Compound	Case	Functional	Remark	Enthalpy of mixing from the two-dimensional end members In₅GaTe₃Se₃ and Al₅GaTe₃Se₃ of the same structure type [meV atom⁻¹]
AlIn₄GaTe₃Se₃	nanosheet	LDA	doubtful: it includes the strain energy of another functional's geometry	-1.478
Al3In2GaTe3Se3	sheet	PET-OMat-S (machine-learned potential)	-	-15.22